DFT results

compound & case & functional & ²⁷Al C$_Q$ [MHz] & Voronoi spin population of the atom [electrons] \\
\hline
corundum (Al$_2$O$_3$) & Fe incorporated on the Al sublattice, charge -2, spin 3/2, about C3 symmetry, nucleus: Al with 6 O at 1.89 to 1.93 Å, 2.77 Å from the atom with the most spin & DD-PBE0 on HSE06 geometries & 1.41 & 0.001 \\